Simulation summary

We ran revPBE on Ti3Zr2HfH6 (Pm, monoclinic) (remark: doubtful: it includes the strain energy of another functional's geometry) and found that its ΔE_mix vs. Pm ZrTiH2 and Pm HfTiH2 is 1.098 meV/atom.
We ran PBE+D3 on Se_i^{0} in ordered InSe0.75S0.25 (P3m1, trigonal) (32-atom cell, from the pure elements) (remark: doubtful: it includes the strain energy of another functional's geometry) and found that its energy of formation is 2.16 eV.
When O_i^{0} in aluminum nitride (AlN) (I4/mmm, tetragonal) (under -2% of biaxial strain in the (001) plane, 32-atom cell, N-rich) is calculated with PBE (remark: doubtful), the energy of formation is 3.15 eV.
When O_Cl in Ba2F2BrCl (P4mm, tetragonal) (1 in 4) is calculated with PBEsol (remark: doubtful), the maximum spin magnetic moment on a single atom is 0.527 Bohr magnetons.
When chalcopyrite BeGeAs2 is calculated with PET-OMat-S (machine-learned potential), the elastic modulus C44 is 58.68 GPa, the VRH Poisson's ratio is 0.206, the longitudinal sound velocity v_l (polycrystalline) is 5.286 km s⁻¹, the isotropic aggregate V_S is 3.215 km s⁻¹ and the Debye temperature from elastic constants is 387.5 K.
When a free-standing 2D crystal of Nb2PdO3S3 (Cm, monoclinic) (2 layers) is calculated with PBE+D3(BJ), the avg. NN distance r_NN is 2.165 Å, the out-of-plane distance between the outermost atoms is 8.702 Å and the mean layer spacing is 5.543 Å.
When a (10-10)-oriented surface of wurtzite aluminum antimonide (11.3 Å film) is calculated with PBE0@PBE, the IP is 5.51 eV. Experimentally, AlSb (phase not stated) has an ionisation energy of 5.22 eV (photothreshold).
We ran PBEsol on ilmenite sodium antimonate and found that its calculated maximum gap around the Fermi energy is 2.788 eV and its calculated energy gap between occupied and unoccupied states is 2.788 eV. Experimentally, NaSbO3 (R-3) has a band gap of 3.6 eV (ilmenite).
We ran rSCAN on HfZr3Sn4S16 (P2/m) (remark: doubtful: it includes the strain energy of another functional's geometry) and found that its ΔE_f is -1.11 eV/atom.
When a (110)-oriented surface of tetragonal lanthanum vanadate (5.3 Å film) is calculated with PBEsol, the IP is 7.20 eV.
We ran PET-OMat-S (machine-learned potential) on Ga_Al (site 2 of 4) in ordered AlAs0.875Sb0.125 (C2, monoclinic) (1 in 16) and found that its substitution energy E_sub is 0.23 eV.
When the (010) surface of GaAl3As3Sb (Cm) (6.1 Å film) is calculated with LDA, the IP is 5.32 eV.
We ran PBE on the (010) surface of Pt5NiGe3Si (Amm2) (5.2 Å film) and found that its vacuum work function is 5.06 eV.
When yttrium niobate (YNbO4) (P2/c, monoclinic) is calculated with PBE, the electron band mass is 1.99 m_e.
When Hf2CN (P-3m1, trigonal) is calculated with PBE, the electronic DOS in a window of about ±0.4 eV centered on the Fermi energy is 0.280 states/eV per atom.
We ran PBEsol on ThCr2Si2-type Rh2BaAs2 (I4/mmm, tetragonal) and found that its electronic DOS in a window of about ±0.4 eV centered on the Fermi energy is 0.650 states/eV per atom.